DFT results

HSE06 run on monoclinic HfO2 (P21/c), Nb on Hf's site next to Y on Hf's site, in its lowest form at each charge (remark: the supercell may bias an open shell's anisotropy; not checked against measurements) finished: rate of change of the formation energy with equibiaxial tensile strain in (001), charge +1, Fermi level at the top of the valence band = -51 meV/%, dE_f/dε (uniaxial stress ∥ [100], tensile ε > 0, q = +1, EF = E_VBM) = -8 meV/%
HSE06 run on β-Ga2O3 (C2/m), Fe on Ga's site next to Li on Ga's site, in its lowest form at each charge (remark: the supercell may bias an open shell's anisotropy; not checked against measurements) finished: rate of change of the formation energy with equibiaxial tensile strain in (001), charge -1, Fermi level at the top of the valence band = 22 meV/%, dE_f/dε (uniaxial stress ∥ [100], tensile ε > 0, q = -1, EF = E_VBM) = -8 meV/%